adsorbed Al(N(CH3)2)F on NiAl(100) with Al termination
functional: rev-vdW-DF2
q_Bader(ads): -0.66 e
ΔΦ upon adsorption (1 adsorbate per 1.0 nm²): 0.20 eV
highest-frequency harmonic mode of the adsorbate: 2999 cm⁻¹

perovskite (SrHfO3)_8 cell with La occupying 1 and Li occupying 1 of the Sr positions, most stable configuration found, fully relaxed, Pm symmetry, pseudocubic a ≤ b ≤ c, clamped single-domain values at 0 K
functional: PBEsol
remark: the same calculation in r2SCAN+rVV10 missed its lab check
isotropic average of the static dielectric tensor: 30.0
static dielectric tensor component ε_aa: 35.1
static dielectric tensor component ε_bb: 27.6
total (ionic + electronic) dielectric constant in the c direction: 27.2

InP, phosphorus on the indium site paired with phosphorus on the indium site, charge -1, spin 1/2, about C1 symmetry, nucleus: P with 3 P at 2.22 to 2.26 Å, part of the defect, 4.81 Å from the atom with the most spin
functional: HSE06
remark: this charge is never the stable one
N↑ − N↓ in the atom's Voronoi cell: 0.002 electrons

CH3OH adsorbed on Ru(0001) precovered with hexafluoroacetylacetonate at 1.3 per nm², 1.59 nm² cell, hfac: hexafluoroacetylacetonate
functional: rev-vdW-DF2
q_Bader(ads): 0.10 e
adsorption-induced work function change: -0.32 eV
highest-frequency harmonic mode of the adsorbate: 3239 cm⁻¹